Calculated properties

conversion of the ring species cyclo[CH(SiH)CHCHCHCH]* to cyclo[CH(Si)CHCHCHCH]* with release of H* onto Ni/Si-terminated NiSi(111) was studied in harmonic transition-state theory on RPBE//rev-vdW-DF2 (remark: the saddle is mainly another motion than the bond's breaking), where its log10 of the forward rate constant in s⁻¹ (200 °C) equals 8.6, its log10 of the forward rate constant in s⁻¹ (300 °C) equals 9.6, its log10 of the forward rate constant in s⁻¹ (400 °C) equals 10.3 and its log10 of the backward rate constant in s⁻¹ (300 °C, per site at unit coverages) equals 2.4. La-doped layered hexagonal GaN (16.7% of cation sites, layers held flat) (on a wurtzite-phase (0001) template at -1% epitaxial strain, single quasirandom Ga$_{40}$La$_{8}$N$_{48}$ supercell) was studied in r2SCAN+rVV10, where its volume per cation site equals 26.54 Å³, its c/a ratio equals 1.737 and its mean in-plane stress (positive if tensile) equals -6.2 GPa.